HSE06 run on substitutional In on the P site near the In-terminated InP(001) surface covered with Al2O3, 4.7 Å into the InP from interface 2, the lower cation-terminated (001) face of InP against Al2O3, at a site bonded to 4 In (remark: one site in one model; a metastable level; this method missed its lab check; includes rebonding) finished: vertical transition level relative to the valence band maximum of InP, q = +2 → +1 = 1.56 eV, relaxation energy after the vertical transition from charge +2 to +1 = 0.99 eV, vertical transition level relative to the valence band maximum of InP, q = +1 → +2 = -0.09 eV, relaxation energy after the vertical transition from charge +1 to +2 = 0.66 eV, total mass-weighted displacement, +2/+1 = 19.3 amu^½ Å